DFT results

Compound, System, Theory, Remark, Average cation–Cl bond length for surface Cl coordinated to 1 cation [Å], Average Bader charge of surface Cl bonded to 1 cation [e], ⟨M–Cl⟩ bond length of 2-coordinated surface Cl atoms [Å], Average Bader charge of surface Cl_2c [e], ⟨M–O⟩ bond length of 2-coordinated surface O atoms [Å], Average Bader charge of surface O_2c [e]
"β-Ga2O3 film (C2/m phase, (010) orientation, free-standing, 10 cation layers)", "each surface loses 2 O per 69 Å² cell and gains 2 Cl per O lost, hkl referred to a 12.2 × 3.0 × 5.8 Å cell", r²SCAN+rVV10, not checked against measurements, 2.13, -0.57, 2.35, -0.55, 1.79, -1.25